Compound, Theory, Length of the reacting Ta–Cl bond in the first reactant [angstrom], First-reactant Mayer bond order for the Ta–Cl bond that undergoes reaction, net charge on the Ta atom in reactant 1 by Hirshfeld partitioning [e], d(H–O) of the reacting bond in the second reactant [angstrom], H–O Mayer bond order in the second reactant (reacting bond)
Ta(OH)Cl4 + H2O → Ta(OH)2Cl3 + HCl (gas-phase protonolysis), ωB97X-D3(BJ), 2.28, 1.19, 0.68, 0.96, 1.00